Computed values

gaseous Rh(OH)2Cl | ωB97M-V//ωB97X-D3(BJ) | ground-state spin multiplicity: 1
gaseous Ni(acac)(CH3), acac: acetylacetonate | ωB97M-V//ωB97X-D3(BJ) | ground-state spin multiplicity: 3
gaseous WH3Cl2 | ωB97M-V//ωB97X-D3(BJ) | ground-state spin multiplicity: 2